DFT results

formula & space group & theory & result \\
\hline
MgAlPO & P2 & r2SCAN+rVV10 & formation energy with respect to competing phases 99 meV per atom; cohesive energy per atom 4.77 eV/atom \\
Re2TcO6 & P-31m & r²SCAN & formation energy with respect to competing phases 36 meV per atom \\
FeRuO4 & P21/c & r²SCAN & formation energy with respect to competing phases 8 meV per atom \\
Ca2Si3S & R-3m & r²SCAN & formation energy with respect to competing phases 23 meV per atom; cohesive energy per atom 4.54 eV/atom; N(EF) 0.06 per eV per atom \\